{"compound": "hydroxylated m-HfO₂(1̄11) slab with 2.3 singly coordinated and 2.3 bridge-bonded OH groups per nm² of surface", "system": "Hf atom (in C2H6HfN; bonded to N, and to 4 O of the surface) of the adsorbed product of the step O-H* + (O)2Hf(NMe2)2* → (O)3Hf(NMe2)* + HNMe2 (earlier: Hf(NMe2)4 binds at O-H and loses NMe2 as HNMe2, then the grafted group loses NMe2 as HNMe2 to another O-H), θ = 0.76 nm⁻²", "method": "r2SCAN+rVV10", "remark": "the product may have lower forms", "bond length d(Hf-N) [angstrom]": 2.03, "minimum adsorbate–substrate bond length d(Hf–O) [angstrom]": 1.89, "maximum bond length r_max(Hf–O_surf) [angstrom]": 2.67, "z − z(top heavy atom of the adsorbate-free surface) [angstrom]": 0.5}
{"compound": "(OH + H)/Si(100)-(2×1) (one pair per dimer, all OH on one side of the row)", "system": "Hf atom (in C6H16HfN2; bonded to 2 N, and to 2 O of the surface) of the adsorbed product of the step O-H* + O-Hf(NEtMe)3* → (O)2Hf(NEtMe)2* + HNEtMe (earlier: Hf(NEtMe)4 binds at O-H and loses NEtMe as HNEtMe), θ = 0.85 nm⁻²", "method": "r2SCAN+rVV10", "remark": "the product may have lower forms", "bond length d(Hf-N) [angstrom]": 2.01, "minimum adsorbate–substrate bond length d(Hf–O) [angstrom]": 1.97, "maximum bond length r_max(Hf–O_surf) [angstrom]": 1.99, "z − z(top heavy atom of the adsorbate-free surface) [angstrom]": 1.1}